First-principles data

formula & system & method & remark & result \\
\hline
substrate-free ZrO2 film 8 cation layers thick, cut parallel to the (101) plane of the monoclinic P21/c crystal & H2O adsorbed on both faces, 2 per 42 Å² on each & r²SCAN+rVV10 & not checked against measurements; sensitive to the arrangement of H & magnitude of the difference between its faces' vacuum levels 0.00 eV; change in ionisation energy from the bare film (from the bulk band edge, mean of both faces) 0.92 eV \\
Pbcn GeO2 (110) slab model (α-PbO2 prototype, 4 cation layers, no substrate) & Miller indices referred to a 4.3 × 5.3 × 4.8 Å cell, 2 HF adsorbed per 33 Å² surface cell on each side & r²SCAN on r²SCAN+rVV10 geometries & not checked against measurements; sensitive to the arrangement of H & magnitude of the difference between its faces' vacuum levels 0.00 eV \\
(110) slab in vacuum with 10 cation layers cleaved from bulk rock-salt AlN (space group Fm-3m) & 2×2 surface unit cell, area 46 Å², H2O adsorbed on both sides, 2 on each & r²SCAN+rVV10 & not checked against measurements; sensitive to the arrangement of H & magnitude of the difference between its faces' vacuum levels 0.01 eV; change in ionisation energy from the bare film (from the bulk band edge, mean of both faces) -1.61 eV \\